orthorhombic Fr$_2$Ni$_3$S$_4$ in Fmmm was studied in PBEsol, where its E$_f$ equals -0.8 eV atom⁻¹.
trigonal Nb$_3$S$_4$ in P$\bar{3}$m1 was studied in HSE06+D3(BJ) (remark: doubtful: it includes the strain energy of another functional's geometry), where its E$_f$ equals -1.4 eV atom⁻¹.
Within SevenNet-l3i5 (machine-learned potential), tetragonal CaTaNbRu$_3$ in I4/mmm is found to have an E$_f$ of -0.3 eV atom⁻¹.
tetragonal YNi$_2$SiP in I4mm was studied in vdW-DF-cx, where its E$_f$ equals -1.0 eV atom⁻¹.
Within OFR2, InZr4SiC2 in P-6m2, hexagonal (remark: doubtful: it includes the strain energy of another functional's geometry) is found to have an E$_f$ of -0.8 eV atom⁻¹.
Cd4HgS3Se2 in Imm2 was studied in PET-MAD-S 1.6 (machine-learned potential), where its E$_f$ equals -0.7 eV atom⁻¹.
monoclinic Ni$_8$Cu$_3$ in C2/m was studied in PBEsol, where its E$_f$ equals 0.0 eV atom⁻¹.
Within LDA, orthorhombic Cu$_3$Au$_5$In in Imm2 (remark: doubtful: it includes the strain energy of another functional's geometry) is found to have an E$_f$ of 0.0 eV atom⁻¹.
orthorhombic Hf$_3$Zr$_2$Mn in Cmmm was studied in PBEsol, where its E$_f$ equals 0.0 eV atom⁻¹.
Within HSE06, monoclinic Sc$_5$GeS$_5$ in C2/m is found to have an E$_f$ of -1.9 eV atom⁻¹.
Within TM, a 2D sheet of orthorhombic thallium(I) bromide in Cmcm (1 monolayer) (remark: doubtful: it includes the strain energy of another functional's geometry) is found to have an E$_f$ of -0.9 eV atom⁻¹.
Within r2SCAN+SOC, tetragonal BaRh$_2$GaAs in I4mm (remark: doubtful: it includes the strain energy of another functional's geometry) is found to have an E$_f$ of -0.9 eV atom⁻¹.
monoclinic beryllium diphosphide in C2/c was studied in MACE-MPA-0 (machine-learned potential), where its E$_f$ equals -0.3 eV atom⁻¹.
cubic TaGe in P2$_1$3 was studied in MS-B86bl (remark: doubtful: it includes the strain energy of another functional's geometry), where its E$_f$ equals -0.3 eV atom⁻¹.
Within MS-PBEl, BaPdSn in P213 (remark: doubtful: it includes the strain energy of another functional's geometry) is found to have an E$_f$ of -0.8 eV atom⁻¹.
hexagonal Mg$_3$La in P6$_3$/mmc was studied in r2SCAN, where its E$_f$ equals -0.1 eV atom⁻¹. In the lab, Mg3La (DO3, Fm-3m) shows a formation enthalpy of -51.7 kJ/mol, or -0.134 eV/atom.